DFT results

Calculations on an unsupported 6-cation-layer Hf₀.₅Zr₀.₅O₂ (1̄11) slab cleaved from the monoclinic P21/c phase (Hf and Zr in alternate planes, bare, doped with 1 N for O and 1 F for O per 44 Å² cell, dopants in the second cation layer) with r²SCAN+rVV10 (remark: not checked against measurements) yield a shortest F–N distance of 2.54 Å and an average change in bond vectors far from the dopants of 0.00 Å.